DFT results

V_O–N complex (2 N in place of 2 O next to the vacancy) near the a-SiO2/a-InGaZnO4 interface in model 2, depth in a-InGaZnO4 = 3.2 Å, relative to interface 1
functional: r2SCAN
remark: one site in one model; one charge is only metastable; the glass itself may hold the carrier; the defect moves or rebonds away from this site; includes a wider rearrangement of the stack; an unsure charge correction; the same calculation in HSE06 missed its lab check
transition level above valence band of amorphous InGaZnO4 (+4/+3): 1.82 eV